DFT results

Au₂GeSb (R3̄m, #166) / SCAN+rVV10 (remark: doubtful: it includes the strain energy of another functional's geometry) / formation energy -0.08 eV/atom
Cr2GaC (R-3m), (11-20) surface, 5.7 Å film / PBEsol / density of states within about 0.2 eV of the Fermi level 0.888 states/eV per atom / spin polarisation near the Fermi level 43.03 %
NaScS2 (R-3m), Br substituting for S, 1 in 14 / HSE06 / calculated widest gap near the Fermi level 2.855 eV / calculated gap between filled and empty levels 0.000 eV
beta-Si₃N₄, niobium at the silicon position (NbSi), 8.33% Nb doping / HSE06 / calculated widest gap near the Fermi level 2.162 eV / calculated gap between filled and empty levels 1.603 eV / net spin moment of the cell 1 μB; vs experiment: undoped Si3N4 (amorphous): band gap 5.0 eV (298 K)
LuGaB₂O₅N (P1, #1), short dopant–dopant distance / r2SCAN+D3(BJ)-ATM (remark: doubtful: it includes the strain energy of another functional's geometry) / interaction energy of the pair (negative for attraction) -0.195 eV
Co6Pd2Ni (C2/m) / EAM (force field) / bulk modulus 171 GPa
Cs₂AuSb (Cmcm, #63), neutral antimony vacancy defect (VSb), supercell of 32 atoms / LDA / calculated widest gap near the Fermi level 0.887 eV / calculated gap between filled and empty levels 0.000 eV
SrAlSiH, (112̄0) slab, around 8 angstroms thick, outermost hydrogen swapped out for chlorine / HISS / calculated smallest direct gap 1.550 eV
LiCuAl₂Se₄ (I4̄2m, #121), gallium at the aluminum position (GaAl), substitution level 1/8 / MACE-MPA-0+D3(BJ) (machine-learned potential) / substitution energy 0.58 eV
Na4Zn2TiSnS2Se6 (Cm) / r2SCAN0 (remark: doubtful: it includes the strain energy of another functional's geometry) / energy of mixing from Na2ZnSnSSe3 and Na2ZnTiSSe3 in the Cm structure 0.842 meV/atom
La₂Sb(100) (I4/mmm, #139), 6.9 Å slab / PET-MAD-S 1.6 (machine-learned potential) / surface energy 0.86 J/m2
Ti13Co2 (P-1), neutral Ti-on-Co antisite, 30-atom cell, Ti-rich / BEEF-vdW (remark: doubtful: it includes the strain energy of another functional's geometry) / formation energy 1.23 eV
ScGaAl₆N₈ (Pm, #6), neutral nitrogen vacancy defect (VN) (site 4 of 8), supercell of 32 atoms / MS1 (remark: doubtful) / net spin moment of the cell 0.125 μB / largest spin moment on one atom 0.021 μB
HfZr4C5 (I4/mmm), neutral C interstitial, 50-atom cell, from the pure elements / PBEsol / formation energy 3.53 eV
Mg4Ag5Zn (P4/mmm), (110) surface, 4.6 Å film / r2SCAN / density of states within about 0.2 eV of the Fermi level 0.467 states/eV per atom
NaCl-type InTe, arsenic at the indium position (AsIn), 12.5% As doping / r2SCAN (remark: doubtful: this method may have relaxed the cell to another structure than the given one) / density of states within about 0.4 eV of the Fermi level 0.418 states/eV per atom
CoP₂O₇ (C2, #5), neutral oxygen vacancy defect (VO) (site 1 of 4), supercell of 30 atoms / r2SCAN / largest spin moment on one atom 3.276 μB
Mg₂Cd₂S₃Se (P4/mmm, #123) / AM05 / density of states within about 0.4 eV of the Fermi level 0.095 states/eV per atom / shear modulus (Hill average) 43.46 GPa / Young's modulus (Hill average) 109.2 GPa / elastic constant C11 142.0 GPa / elastic constant C12 40.09 GPa / elastic constant C13 40.57 GPa
Mg₃Al₂Se₆ (R3, #146) / r2SCAN / lattice constant a 7.148 Å / lattice constant c 19.69 Å
NaAg₂Cl₃ (I4/mmm, #139) / HSE06 / volume 22.2 Å³/atom
TaPd₃ (P2₁/m, #11) / PBEsol / elastic Debye temperature 348.2 K
AuO (C2/c, #15), neutral gold vacancy defect (VAu) (next to 4 O), 32-site supercell, μ_O at the O-rich limit / MACE-MPA-0 (machine-learned potential) / formation energy 1.21 eV
CsZnAs (C2/m, #12) / PBEsol / formation energy -0.40 eV/atom
W₄CoCuAl₁₀ (P4/mmm, #123) / PET-OMat-S (machine-learned potential) / formation energy -0.10 eV/atom